Simulation summary

Compound  Symmetry  System  Functional  Result
AlCr3N2  P63/mmc  using the Ti3AlN2 cell parameters  r2SCAN+rVV10  average DOS within approximately ±0.4 eV of the Fermi level 0.429 states/eV per atom; electron spin polarization in an energy window around EF 22.35 %; highest spin moment of any atom 2.689 μB
GaCu2AgS4  Pmn21  -  PBEsol  average DOS within approximately ±0.4 eV of the Fermi level 0.634 states/eV per atom
ordered Hf0.8Zr0.2S1.6Te0.4  C2/m  P = 2 GPa  optB88-vdW  average DOS within approximately ±0.4 eV of the Fermi level 0.201 states/eV per atom
CrPS2  C2/m  -  HSE12s  average DOS within approximately ±0.4 eV of the Fermi level 0.195 states/eV per atom; highest spin moment of any atom 2.948 μB
Cu2AgCo9  P-1  ε_biax = -1.5% in the (001) plane  r2SCAN  average DOS within approximately ±0.4 eV of the Fermi level 0.814 states/eV per atom; electron spin polarization in an energy window around EF -69.57 %; highest spin moment of any atom 1.932 μB
SnNi14Mn  P4/mmm  -  BEEF-vdW  average DOS within approximately ±0.4 eV of the Fermi level 1.287 states/eV per atom; electron spin polarization in an energy window around EF -49.04 %; highest spin moment of any atom 3.380 μB
Al15AgNi2Mo3  Cm  -  LDA  average DOS within approximately ±0.4 eV of the Fermi level 0.502 states/eV per atom
Al7Ni2Nb2Ta  Cm  ε_biax = +2% in the (100) plane  v2-sregTM  average DOS within approximately ±0.4 eV of the Fermi level 0.631 states/eV per atom
ordered NbPdGe0.5Si0.5  Pmc21  -  HSEsol  average DOS within approximately ±0.4 eV of the Fermi level 0.416 states/eV per atom
NbMnBa2O6  Fm-3m  alternating spin-up and spin-down (111) planes  PBEsol  average DOS within approximately ±0.4 eV of the Fermi level 0.289 states/eV per atom; highest spin moment of any atom 3.481 μB; ΔE vs. FM start 146.5 meV per Mn atom
MnGe2  P4/mmm  spin-unpolarized  TM  average DOS within approximately ±0.4 eV of the Fermi level 0.796 states/eV per atom
Y2C3  I-43d  -  HSE06  average DOS within approximately ±0.4 eV of the Fermi level 0.242 states/eV per atom
ordered CdSn2Se2.5Te0.5  P3m1  using the Pb2Sn4Se5Te cell parameters  PBEsol  average DOS within approximately ±0.4 eV of the Fermi level 0.117 states/eV per atom
GaNi2Mg  Fm-3m  -  r2SCAN+rVV10  average DOS within approximately ±0.4 eV of the Fermi level 0.562 states/eV per atom
GaB5P6  P3m1  (10-10) plane strained biaxially by +3%, remaining dimensions unchanged  HSE06  average DOS within approximately ±0.4 eV of the Fermi level 0.031 states/eV per atom
Zn2Ni4TiGe  Immm  -  optB88-vdW  average DOS within approximately ±0.4 eV of the Fermi level 0.545 states/eV per atom